compound & case & method & remark & log10 of the equilibrium site occupancy (fraction of sites) by the intact molecule at 250 °C, neglecting reactions \\
\hline
non-crystalline Ta$_{2}$O$_{5}$ with 4.7 surface OH groups per square nanometer & bis(ethylcyclopentadienyl)ruthenium adsorbed on a full inhibitor layer of (dimethylamino)trimethylsilane (bound by SiMe3(NMe2) + H* → SiC3H9* + C2H7N; 3.9 per nm²), less one molecule per cell,, surface cell area 1.27 nm², p = 10 Pa & transition-state theory on r2SCAN+rVV10 & not checked against measurements; crowded by its periodic images; one patch of a glass that a learned potential made; the slab has a lower form; with estimated vibrations & -8.2 \\